First-principles data

* Li6BiSb (Pmmn), 2 + 2 superlattice: GW (G0W0 from PBEsol) computed band gap 1.05 eV
* hafnium dioxide (#31): DFT (LDA) computed band gap 3.64 eV [lab value: HfO2 (phase not stated): band gap = 6.0 eV (gate dielectric)]
* θ-Al2Cu: DFT-HSE06 computed band gap 0.00 eV [lab value: band gap = 0 eV (Al2Cu type, a metal, no gap)]
* AlGaTe3 (aluminum gallium telluride) (#9): DFT (LDA) (remark: doubtful: the k-points may have missed a band edge, or a crossing of bands) computed band gap 0.38 eV
* aluminium niobate (#13): HISS+SOC computed band gap 5.55 eV
* SrInClBr2 (#11), biaxially strained by +1.2% in the (001) plane: DFT-r2SCAN computed band gap 3.30 eV
* molybdenum monocarbide (#63): DFT-HSE06 computed band gap 0.00 eV [lab value: MoC (NaCl type, Fm-3m): band gap = 0 eV (a metal, no gap)]
* MgIn2GeN4 (I-42m): DFT-HSE06 computed band gap 1.99 eV
* BaVO2H (#123): DFT-HSE06 (remark: doubtful) computed band gap 1.27 eV
* RbAlSi (rubidium aluminum silicide) (#194): DFT (LDA) computed band gap 0.19 eV
* LiLu2O3H (#71): PBEsol+SOC computed band gap 1.87 eV
* Mo4Rh intermetallic (#166): r2SCAN+SOC computed band gap 0.00 eV [lab value: Mo0.8Rh0.2 (alloy): band gap = 0 eV (a metal, no gap)]
* FeMn3B2 (Fmm2), +2% biaxial strain in the (001) plane, other dimensions held: DFT-r2SCAN computed band gap 0.00 eV
* ZrTiRu2N4 (Pmmm): HSEsol computed band gap 0.00 eV
* Ti2Al (Cmcm), on the lattice of V2Al: DFT-HSE06 computed band gap 0.00 eV
* Ru6GeSi2 (#174): AM05 computed band gap 0.00 eV
* MoAlSi (molybdenum aluminum silicide) (#153), keeping the TaAlSi lattice: HISS computed band gap 0.00 eV
* silicon dioxide (#1): DD-PBE0 computed band gap 10.93 eV [lab value: SiO2 (quartz, P3121): band gap = 9.0 eV (approximate)]
* TiGe (P21/m): DFT-PBEsol computed band gap 0.00 eV
* MoNAs (#12): DFT-HSE06 computed band gap 0.00 eV
* Ti4RuPd intermetallic (#123), biaxially strained by -3% in the (001) plane: DFT (LDA) computed band gap 0.00 eV
* Ba2Ag5BiSe2S4 (C2/m): rev-vdW-DF2 computed band gap 0.89 eV
* Cu2CdSnSe3Te (Cm), -1.5% biaxial strain in the (010) plane: optB88-vdW computed band gap 0.00 eV
* NiCuIn intermetallic (#74), keeping the NiAuIn lattice: r2SCAN+rVV10 computed band gap 0.00 eV